Calculated properties

r2SCAN meta-GGA gives ilmenite-type SnZnO3 a static εr of 14.